DFT results

[r2SCAN+rVV10] a-TiO₂, reaction Ti-O + H2O → Ti-OH + H-O of one molecule with one Ti-O bond, at the saddle point for breaking a typical 1.77 Å bond between the Ti under attack (6 O neighbors) and the leaving O (2 Ti neighbors, bond angle 155°) (remark: a learned potential made the glass; other bonds change too; the attacked bond doesn't fully break): Bader charge on Ti at the site of attack = 2.32 e, q_Bader(leaving O) = -1.25 e, Bader charge on the O atom of the molecule = -1.24 e, net Bader charge on the transferring H = 0.65 e